Gd3Fe2Ni7 (R-3m) by DFT (r2SCAN) => mass density 9.35 g/cm^3, formation energy ΔEcp relative to the most competing phases -1 meV per atom, atomisation energy per atom 4.78 eV atom⁻¹, density of states at the Fermi energy 0.62 per eV per atom
Rb2CeO3 (C2/m) by DFT (r2SCAN) => mass density 5.18 g/cm^3, formation energy ΔEcp relative to the most competing phases -80 meV per atom, atomisation energy per atom 4.90 eV atom⁻¹; vs measured: Rb2CeO3 (high-temperature, α-NaFeO2 type, R-3m): density = 4.94 g/cm³ (powder)
CuAlTeS (I2_12_12_1) by r2SCAN+rVV10 => mass density 4.65 g/cm^3, formation energy ΔEcp relative to the most competing phases 70 meV per atom, atomisation energy per atom 3.98 eV atom⁻¹
CaRuO4 (Pbcn) by DFT (r2SCAN) => mass density 4.32 g/cm^3, formation energy ΔEcp relative to the most competing phases 3 meV per atom, atomisation energy per atom 5.11 eV atom⁻¹
AgBe15Ge16P32 (P-4) by DFT (r2SCAN) => mass density 3.51 g/cm^3, formation energy ΔEcp relative to the most competing phases 21 meV per atom, atomisation energy per atom 3.90 eV atom⁻¹, density of states at the Fermi energy 0.17 per eV per atom
CaAg3In2 (P6/mmm) by DFT (r2SCAN) => mass density 7.31 g/cm^3, formation energy ΔEcp relative to the most competing phases 63 meV per atom, atomisation energy per atom 2.82 eV atom⁻¹, density of states at the Fermi energy 0.40 per eV per atom
NbCoB2 (Pnma) by DFT-PBEsol => mass density 7.68 g/cm^3, formation energy ΔEcp relative to the most competing phases 13 meV per atom, density of states at the Fermi energy 0.42 per eV per atom
KTbPdO3 (C2/m) by DFT (r2SCAN) => mass density 6.57 g/cm^3, formation energy ΔEcp relative to the most competing phases 15 meV per atom
ZrSe3 (P21/m) by r2SCAN+rVV10 => mass density 5.66 g/cm^3, formation energy ΔEcp relative to the most competing phases -62 meV per atom, atomisation energy per atom 4.76 eV atom⁻¹
Zn16TaSi15O48 (P1) by DFT (r2SCAN) => mass density 4.49 g/cm^3, formation energy ΔEcp relative to the most competing phases 57 meV per atom, atomisation energy per atom 5.41 eV atom⁻¹
LiSiF5 (C2/c) by r2SCAN+rVV10 => mass density 2.57 g/cm^3, formation energy ΔEcp relative to the most competing phases 44 meV per atom, atomisation energy per atom 4.92 eV atom⁻¹
MoRu6Al5 (Cmmm) by DFT (r2SCAN) => mass density 8.57 g/cm^3, formation energy ΔEcp relative to the most competing phases -4 meV per atom, atomisation energy per atom 5.78 eV atom⁻¹, density of states at the Fermi energy 0.54 per eV per atom
Ru2FeSn (Fm-3m) by DFT (r2SCAN) => mass density 10.57 g/cm^3, formation energy ΔEcp relative to the most competing phases -38 meV per atom, atomisation energy per atom 5.21 eV atom⁻¹, density of states at the Fermi energy 0.47 per eV per atom
Sr2TiRuO6 (C2/m) by DFT (r2SCAN) => mass density 5.82 g/cm^3, formation energy ΔEcp relative to the most competing phases -8 meV per atom, atomisation energy per atom 5.93 eV atom⁻¹, density of states at the Fermi energy 0.20 per eV per atom
Sc2GeSe (I4_1/amd) by r2SCAN+rVV10 => mass density 4.88 g/cm^3, formation energy ΔEcp relative to the most competing phases -2 meV per atom, atomisation energy per atom 5.25 eV atom⁻¹, density of states at the Fermi energy 0.14 per eV per atom
BiGa3Se2 (I4/mmm) by r2SCAN+rVV10 => mass density 7.12 g/cm^3, formation energy ΔEcp relative to the most competing phases 221 meV per atom, atomisation energy per atom 3.07 eV atom⁻¹, density of states at the Fermi energy 0.31 per eV per atom
Sc5Si3 (P6_3/mcm) by DFT (r2SCAN) => mass density 3.27 g/cm^3, formation energy ΔEcp relative to the most competing phases -90 meV per atom, atomisation energy per atom 5.08 eV atom⁻¹, density of states at the Fermi energy 0.60 per eV per atom; vs measured: density = 3.3 g/cm³ (Mn5Si3 type)
Zn3BeTe4 (I-42m) by DFT (r2SCAN) => mass density 5.50 g/cm^3, formation energy ΔEcp relative to the most competing phases 7 meV per atom, atomisation energy per atom 2.69 eV atom⁻¹
RbV5Se8 (C2/m) by r2SCAN+rVV10 => mass density 5.47 g/cm^3, formation energy ΔEcp relative to the most competing phases -3 meV per atom, atomisation energy per atom 4.44 eV atom⁻¹, density of states at the Fermi energy 0.21 per eV per atom
NbO(AsO4) (P4/n) by r2SCAN+rVV10 => mass density 4.79 g/cm^3, formation energy ΔEcp relative to the most competing phases -53 meV per atom, atomisation energy per atom 5.60 eV atom⁻¹
Mg4NiO4(OH)2 (P-3) by r2SCAN+U+rVV10 => mass density 3.75 g/cm^3, formation energy ΔEcp relative to the most competing phases 24 meV per atom
B-diniobium pentoxide (C2/c) by DFT (r2SCAN) => mass density 5.22 g/cm^3, formation energy ΔEcp relative to the most competing phases -75 meV per atom, atomisation energy per atom 6.76 eV atom⁻¹; vs measured: density = 5.29 g/cm³ (B, X-ray); Nb2O5 (phase not stated): cohesive energy = 6.85 eV per atom (atomization enthalpy at 298 K, from measured heats, thermochemical cycle)
Zr4Ga3Ge (Pmma) by DFT (r2SCAN) => mass density 7.03 g/cm^3, formation energy ΔEcp relative to the most competing phases 23 meV per atom, atomisation energy per atom 5.16 eV atom⁻¹, density of states at the Fermi energy 0.53 per eV per atom
skutterudite PrRu4As12 by DFT (r2SCAN) => mass density 7.70 g/cm^3, formation energy ΔEcp relative to the most competing phases 1 meV per atom, density of states at the Fermi energy 0.39 per eV per atom
B1 magnesium telluride by DFT (r2SCAN) => mass density 4.79 g/cm^3, formation energy ΔEcp relative to the most competing phases 75 meV per atom, atomisation energy per atom 2.97 eV atom⁻¹; vs measured: MgTe (phase not stated): cohesive energy = 2.86 eV per atom (heats of formation); MgTe (wurtzite, P63mc): density = 3.85 g/cm³
spinel cobalt(II) chromite (Fd-3m) by r2SCAN+U => mass density 5.18 g/cm^3, formation energy ΔEcp relative to the most competing phases -81 meV per atom; vs measured: density = 5.26 g/cm³ (spinel, X-ray density)
Sc3Ir2Cu (Cmmm) by DFT (r2SCAN) => mass density 9.66 g/cm^3, formation energy ΔEcp relative to the most competing phases 14 meV per atom, atomisation energy per atom 5.89 eV atom⁻¹, density of states at the Fermi energy 0.51 per eV per atom
cavoite (CaV3O7) by r2SCAN+U => mass density 3.53 g/cm^3, formation energy ΔEcp relative to the most competing phases -1 meV per atom
HfZr9In2 (Amm2) by DFT (r2SCAN) => mass density 7.42 g/cm^3, formation energy ΔEcp relative to the most competing phases 77 meV per atom, atomisation energy per atom 5.33 eV atom⁻¹, density of states at the Fermi energy 0.70 per eV per atom
V3Ga2C (P4132) by DFT (r2SCAN) => mass density 7.02 g/cm^3, formation energy ΔEcp relative to the most competing phases 27 meV per atom, atomisation energy per atom 5.02 eV atom⁻¹, density of states at the Fermi energy 0.46 per eV per atom
YPdAg (Pnma) by DFT (r2SCAN) => mass density 8.16 g/cm^3, formation energy ΔEcp relative to the most competing phases -6 meV per atom, atomisation energy per atom 4.34 eV atom⁻¹, density of states at the Fermi energy 0.48 per eV per atom
CaPd2Cu3 (Cmmm) by DFT (r2SCAN) => mass density 7.67 g/cm^3, atomisation energy per atom 4.01 eV atom⁻¹, density of states at the Fermi energy 0.28 per eV per atom